Computed values

With r2SCAN+rVV10//rev-vdW-DF2, we obtain for CH3C(CH2)CH3 adsorbed on Al-terminated RuAl(100) precovered with 1.9 tmm per nm² (1.07 nm² cell, tmm: trimethylenemethane) (remark: the same calculation in rev-vdW-DF2 missed its lab check on clean surfaces) an adsorption energy, with more negative values meaning stronger binding of -0.60 eV and an adsorption energy difference from the bare surface (positive if weaker) of 0.06 eV.
Calculations on a Ga atom (neighbours O at 1.82, 1.85, 1.85 and 1.93 Å; nearest metal In at 3.16 Å) in amorphous ternary oxide containing indium and gallium in a mole ratio of 3 to 1 (pristine structure from quench run 3) with r2SCAN ΔSCF (remark: not checked against measurements; a learned potential made the glass) yield a Ga 2p XPS binding energy shift vs. the mean over Ga atoms in the defect-free film of 0.06 eV.